Computed values

Pt₃In₂ (0001) surface (P6₃/mmc); DFT-r2SCAN; surface energy γ 1.05 J/m²